Simulation summary

bismuth arsenide (R3, rhombohedral), (0001) surface plane; BEEF-vdW, on RPBE's structures; H₂O adsorption energy (BEEF-vdW): -0.13 eV